First-principles data

Crystal	Symmetry	Case	Functional	Remark	Result
Hf in place of Ga at the 180° domain wall on (21-30) in wurtzite GaN	-	an IDB* with a kink every 2½ cells, whose step moves those kinks, charge +1, one defect per 87 Å² of wall	PBEsol on r²SCAN+rVV10 geometries	not checked against measurements	barrier for the same area of wall without the defect 1.095 eV
reaction NH* → H* + N* on Al/Ni-terminated NiAl(110) precovered with 10.7 O per nm²	-	0.94 nm² cell	harmonic transition-state theory on rev-vdW-DF2	this method missed its lab check on clean surfaces' barriers; the surface itself rearranges	log10 of the backward rate constant in s⁻¹ (300 °C, per site at unit coverages) 3.0
tetragonal-phase (P4mm) BaTiO3(001) with SrO-terminated SrVO3(001) top and bottom contacts shorted together	-	17 cation planes thick, ending in TiO2, cubic perovskite SrVO3 strained to fit the film, abrupt single-domain model	r²SCAN+rVV10	not checked against measurements; sensitive to spin; carriers spilled into the film in r2SCAN+rVV10, so barriers and fields reflect a pinned band edge, not the interface	out-of-plane electric field in the film (negative if it opposes the polarization) -1.9 MV/cm
(Ba, Mo)-codoped t-ZrO2 (P42/nmc) with dopants on 6.25% and 6.25% of cation sites, respectively	-	stress-free, one quasi-random Zr28Ba2Mo2O64 cell	HSE06	not checked against measurements; the tetragonal cell is distorted, and is tetragonal only on average	shortest edge of the pseudocubic cell 5.139 Å; middle edge of the pseudocubic cell 5.166 Å; longest edge of the pseudocubic cell 5.253 Å
zinc-blende InAs	F-43m	interstitial Ta	r²SCAN+rVV10 with HSE06 band edges	a lower state may be missing; spin-orbit coupling matters here, and is left out; less sure for a partly filled d or f shell; an unsure finite-size correction; this method missed its lab check	transition level above valence band (+4/+3) 0.38 eV; transition level below conduction band (+4/+3) 0.04 eV
near-interface Si dangling-bond defect (two Ge neighbors, one O neighbor) in HfO2/SiO2/strained Si0.75Ge0.25(001) (lattice-matched in plane to Si)	-	0.4 Å into the Si0.75Ge0.25 from interface 4, the lower (001) face of Si0.75Ge0.25 against SiO2, total charge 0, reaction: Si• + H2 → Si-H + H	HISS + transition-state theory with a kT/h prefactor	one path at one site in one model; the released atom ends up bonded, not free; the same calculation in HSE06 missed its lab check	log10 of the zero-point-corrected forward rate per second (at 125 °C) 2.3; log10 of the zero-point-corrected forward rate per second (at 400 °C) 6.9
thermal ALD of NiSi on Ni/Si-terminated NiSi(111) from NiCp(NO), then Si3H8	-	doses: 10 Pa for 2 s then 100 Pa for 10 s, with 5 s purges	a mean-field microkinetic model on rev-vdW-DF2 (worse than guessing on published processes)	this model missed its lab check; the model has no sink for the precursor's carbon, so any that stays limits growth; saturation is unsure, as dense layers rebuild the surface; no growth of NiSi, with solid SiO2 favoured; that may be false, as this functional puts deposition too far uphill	net Ni growth per cycle (400 °C) 0.00 atoms/nm²; net Si growth per cycle (400 °C) 0.00 atoms/nm²
Cu	Fm-3m	diffusion of Cu-site Mo via Cu vacancies, path: the lowest for long-range travel	RPBE	a rival form or path lies close; the same calculation in PBEsol missed its lab check	lowest principal value of the saddle's elastic dipole less the ground state's orientation average (positive if it expands the crystal) -5.1 eV; middle principal value of the saddle's elastic dipole less the ground state's orientation average (positive if it expands the crystal) 0.5 eV; highest principal value of the saddle's elastic dipole less the ground state's orientation average (positive if it expands the crystal) 4.5 eV
pašavaite (Pb2Pd3Te2)	-	r2SCAN structure, axes a < c < b	HSE06	-	ballistic conductance per area (across the (001) plane) 0.154 ×10¹⁵ S/m²; ballistic conductance per area (across the (100) plane) 0.231 ×10¹⁵ S/m²; ballistic conductance per area (across the (010) plane) 0.226 ×10¹⁵ S/m²; ballistic conductance per area (across the (110) plane) 0.234 ×10¹⁵ S/m²; ballistic conductance per area (across the (101) plane) 0.204 ×10¹⁵ S/m²; ballistic conductance per area (across the (011) plane) 0.202 ×10¹⁵ S/m²
reactant complex of the gas-phase reaction Si(CH3)3(NHSi(CH3)3) + Si(OH)(NH2)3 → Si(CH3)3(OSi(NH2)3) + Si(CH3)3(NH2)	-	singlet; second reactant: a molecular model of a silanol on nitride; surface modeled: silicon nitride	PBE0-D3(BJ)//ωB97X-D3(BJ)	not checked against measurements	enthalpy at 298 K relative to the separated reactants -38.4 kJ/mol
gas-phase dissociative ionization e⁻ + MoO2Cl2(NMe3) → MoO2Cl(NMe3) + Cl⁺ + 2 e⁻	-	-	B2GP-PLYP-D3(BJ)//ωB97X-D3(BJ)	not checked against measurements	thermochemical threshold energy at 0 K 16.41 eV
reaction Ta(N(CH3)2)3* → Ta(N(CH3)2)2* + N(CH3)2* on N-terminated ε-TaN(10-11)	-	-	optB88-vdW//rev-vdW-DF2	the same calculation in rev-vdW-DF2 missed its lab check	activation barrier from the adsorbed reactant 0.58 eV
PtSi	Pnma	slip by [001] on (010), between atomic planes 1.80 Å apart, axes b < a < c	RPBE on r²SCAN geometries	not checked against measurements	unstable stacking fault energy (relaxed only along the normal) 1424 mJ/m²
transition state of the gas-phase reaction Hf(MeCp)2(CH3)2 + HOSiH2OSiH2OH → Hf(OSiH2OSiH2OH)(MeCp)2(CH3) + CH4	-	singlet path; second reactant: a molecular model of a pair of neighbouring silanols; surface modeled: silica	ωB97X-D3(BJ)	-	H-C distance (forming bond) 1.57 Å; H-C Mayer bond order (forming bond) 0.27
monoclinic O2Zr	P21/c	Ce at the Zr position, with the pure elements as reservoirs	r²SCAN with HSE06 band edges	not checked against measurements	formation energy with Fermi level in mid gap 0.89 eV; most stable charge with Fermi level in mid gap 0.00 e
slab model of the orthorhombic Pca21 HfO2 (111) surface (free-standing, 3 cation layers)	-	polar axis c, with 1 × (OH⁻ added on the positive face and H⁺ added on the negative face) per 45 Å² cell	HSE06 on r²SCAN+rVV10 geometries	not checked against measurements; sensitive to the arrangement of H	vacuum level at the polarization's positive face minus that at its negative face 0.42 eV; change in ionisation energy from the bare film (from the bulk band edge, mean of both faces) -0.58 eV
two-atom system of uncharged Co and La in free space	-	lowest electronic state found, relative to the separate atoms	scalar-relativistic ωB97M-V	not checked against measurements	interaction energy (0.3 Å apart) 9205.8 eV; interaction energy (0.35 Å apart) 6170.0 eV; interaction energy (0.4 Å apart) 4318.6 eV; interaction energy (0.45 Å apart) 3040.5 eV; interaction energy (0.5 Å apart) 2163.2 eV; interaction energy (0.6 Å apart) 1173.8 eV
B interstitial solute at the Sigma 3 (111) symmetric tilt grain boundary with [1-10] tilt axis in CsCl-type RuAl	-	one solute atom per 0.62 nm²	r²SCAN	not checked against measurements	segregation energy from an interstitial site in bulk RuAl (negative if bound) (most stable site) -0.14 eV
w-AlN	-	Sb at the Al position, charge +2, no free-carrier scattering, 1e20 defects/cm³, 300 K, relaxation-time approximation	PBEsol (partly with r²SCAN force constants) + T-matrix and Boltzmann transport	the same calculation in r2SCAN missed its lab check on dopants that give free carriers; the defect's scattering is probably a little low	phonon frequency (below which 50% of the heat is carried) 5.9 THz; phonon mean free path (below which 50% of the heat is carried) 71 nm
amorphous Si3N4, surface groups: 4.3 NH2/nm² + 4.3 NH/nm²	-	reaction N-H* + TiBr4 → N-TiBr3* + HBr, 1.16 nm² cell	r²SCAN+rVV10	this method missed its lab check on barriers; includes a surface proton's move; its edge-sharing tetrahedra may be unusually reactive; one patch of a glass that a learned potential made; the saddle may be that of another motion; the slab has a lower form	activation barrier (from the adsorbed state) 1.29 eV
bare molybdenum(110)	-	trimethylindium adsorbed on a full inhibitor layer of aniline (bound by aniline → C6H6N* + ½ H2; 2.6 per nm²), 1.54 nm² cell	r²SCAN+rVV10	-	shortest distance from the molecule's In to an inhibitor's C 2.78 Å; height of the precursor's In above the undisturbed layer's top heavy atom 2.6 Å; net Bader charge of the adsorbed molecule -0.05 e
Al(CH3)2ClI* → Al(CH3)2I* + Cl* on the Al-terminated Al3Ta(110) surface	-	-	RPBE//rev-vdW-DF2	this method puts whole depositions too far uphill	reaction energy (each species adsorbed separately) 0.02 eV
initially bare TiN(111), ending in Ti, after replacing 6.5 N per nm² by 3 Cl each	-	reaction N(surface) + 3 HCl(g) → 3 Cl(surface) + NH3(g), 0.93 nm² cell	rev-vdW-DF2//r²SCAN+rVV10	not checked against measurements; a rebuilt layer, which a real surface needn't reach; its electronic state is in doubt; r2SCAN+rVV10's magnetism here may be an artefact; the slab may be too thin	mean reaction energy (from zero up to this coverage) -2.67 eV; mean reaction energy (from 3.2 per nm² up to this coverage) 0.29 eV
amorphous In-Ga-Zn oxide (In:Ga:Zn = 1:1:2)	-	O vacancy holding one H (charge 0; as H on metal; the missing O was bonded to 1 In, 1 Ga and 2 Zn; nearest metals Ga at 1.8 Å, Zn at 2.3 Å, In at 2.5 Å, Zn at 2.5 Å and Ga at 3.4 Å)	HSE06 on r²SCAN geometries	not checked against measurements; a learned potential made the glass; this form is never the stable one in HSE06	standard deviation of the whole ESR pattern from In, Ga and H hyperfine splittings 581.0 mT; standard deviation of the whole ESR pattern from In, Ga and H hyperfine splittings (without the nucleus that adds most) 14.6 mT; participation ratio of the spin (as a share of a cell of about 160 atoms) 0.033